Compound, Symmetry, Case, Method, Remark, Result
AsInO3, #62, -, HSE06 with spin-orbit coupling, -, calculated VBM–CBM gap 3.33 eV
Li2HfWO6, R3, -, "HSE06 (on a learned potential's structures, which DFT didn't relax again where its forces were small, with any size correction from that potential's own relaxations, and in HSE06's lattice)", here with no correction for the supercell's size, Em(V_O) for 3D percolation (HSE06) 1.25 eV
Ba6IrPd2(101) surface, #58, -, DFT (r2SCAN), -, E_ads(H) from r2SCAN -0.581 eV; CO adsorption energy (r2SCAN) -1.68 eV; ΔE(H*) − ΔE(CO*) computed with r2SCAN 1.10 eV
CaC (calcium monocarbide), #12, "scheme: MBD-FI, parts: layers", HSE06+TS, -, E_exf (HSE06+TS) 109.6 meV Å⁻²
La2O2Te (lanthanum oxytelluride), #139, -, G0W0 with spin-orbit coupling, -, calculated VBM–CBM gap 3.18 eV
OsPb15Te24, #1, -, hybrid DFT (HSE06), -, calculated minimum direct band gap 0.79 eV
CoNiSi4(112) surface, #123, NSP calculation, DFT-LDA, -, surface energy σ 1.90 J m-2
Au2Gd3In3(11-21) surface, #189, -, DFT (r2SCAN), "on the In side of (11−21), O next to Gd, H to Gd and In", r2SCAN dissociative adsorption energy of H2O (adjacent fragments) -2.03 eV
CdS2Zn, #115, -, DFT (r2SCAN), -, theoretical density 4.51 g/cm3; energy relative to the most stable decomposition products 19 meV/atom; atomization energy per atom 2.98 eV/atom
Co2Hf3Zn3(10-10) surface, #189, -, the study of adsorption in HSE06+D4 (starting from r2SCAN's structures), -, "O* adsorption energy ΔE_ads (hybrid DFT, HSE06+D4) -3.13 eV"
Sc3MgO, Pm-3m, (221) surface, DFT (r2SCAN), -, E_vac − EF 3.61 eV
hexagonal FeInO3(10-10) surface, -, -, r2SCAN+U, -, adsorption energy of atomic hydrogen on a surface anion -1.21 eV
Sc3Se, #62, -, DFT (r2SCAN), -, theoretical density 4.07 g/cm3; energy relative to the most stable decomposition products 30 meV/atom; atomization energy per atom 4.54 eV/atom; electronic DOS g(EF) 0.56 per eV per atom
As3Ga4P, #215, -, DFT (r2SCAN), -, volume per atom 22.1 Å^3/atom
FeGaMn4, #71, -, r2SCAN+rVV10, -, weighted surface energy of the Wulff shape 2.028 J m-2; fractional area of the dominant set of symmetry-equivalent faces on the Wulff polyhedron 39 %; flatness of the equilibrium crystal habit 1.09; Wulff shape elongation 1.02; Wadell sphericity of the Wulff polyhedron 0.95; E_f of a 5 nm nanoparticle 0.120 eV/atom
alumotantite (aluminum tantalate), -, -, DFT (r2SCAN), -, stabilization energy due to electron self-trapping 0.25 eV; electron polaron level below the CBM 0.91 eV
Al2Cu2Se3Te, #5, -, hybrid DFT (HSE06), -, calculated VBM–CBM gap 2.12 eV
Cu16S8Se16Si7Sn, #6, -, r2SCANh, -, net magnetic moment μ 0.00 μB/atom
BiO2 (bismuth dioxide), #15, -, optB86b-vdW, -, theoretical density 9.30 g/cm3; energy relative to the most stable decomposition products 17 meV/atom
6H-perovskite Ba3MgO9Ru2(10-10) surface, -, -, DFT (r2SCAN), -, surface energy σ 1.08 J m-2
HfIrV(103) surface, #74, -, DFT (r2SCAN), -, surface energy σ 2.82 J m-2
In36OsSe17Te18, #156, -, r2SCAN+rVV10, -, enthalpy of formation -0.46 eV/atom
As4CdMgSi2, #82, lithium interstitial (Li_i), a hydrogen-like model (on r2SCAN's band mass), a hydrogen-like estimate, donor level below the CBM (DD-RSH-CAM) 0.03 eV; DD-RSH-CAM depth of the defect's deepest level from the nearer band edge 0.03 eV
Al2Cu2S3Te, #5, zinc interstitial (Zn_i), "r2SCAN, against HSE06's band edges", -, donor ionization energy 1.30 eV
DyNiSn(101) surface, #62, NSP calculation, DFT (r2SCAN), -, E_vac − EF 3.24 eV
Cd3PdRb, #74, -, DFT (r2SCAN), -, enthalpy of formation -0.20 eV/atom
Cd3OTi3(311) surface, #227, -, DFT (PBEsol), -, surface energy σ 1.08 J m-2
TaW7, #123, -, DFT (r2SCAN), -, enthalpy of formation -0.05 eV/atom
"C2H6N4S2 (2,5-dithiobiurea)", #15, -, r2SCAN+rVV10, -, theoretical density 1.66 g/cm3; energy relative to the most stable decomposition products 111 meV/atom; atomization energy per atom 4.05 eV/atom
Se4Sn2Zr(210) surface, #55, -, r2SCAN+rVV10, -, surface energy σ 0.21 J m-2
LiO6Si2V, #14, -, r2SCAN+U, -, enthalpy of formation -2.90 eV/atom
AlNb6Os(221) surface, #200, -, DFT (r2SCAN), -, surface energy σ 2.72 J m-2